| Compound | Case | Method | Remark | Result |
|---|---|---|---|---|
| Pca2₁ HfO2 with 6.25% Er on cation sites, compensated by vacancies on 1.56% of O sites | (111) thin film, in-plane biaxial strain +2%, one Hf30Er2O63 quasirandom supercell, homogeneous ferroelectric switching with the path passing through the tetragonal polymorph | DFT-LDA | not checked against measurements; the tetragonal structure is distorted | polarization switching barrier 43.2 meV per formula unit; total energy change on polarization reversal with the dopant configuration frozen 11.1 meV per formula unit; ½ΔP on switching, c-axis component 47.3 μC/cm² |
| polar orthorhombic (Pca21) HfO2 with Y on 6.25% of the cation sites and compensating vacancies on 1.56% of the O sites | (111) film at +2% biaxial strain, one quasi-random Hf30Y2O63 cell, uniform polarization reversal with the polar and spacer layers swapping roles | r²SCAN+rVV10 | not checked against measurements; another path to the same state is lower | polarization switching barrier 72.7 meV per formula unit |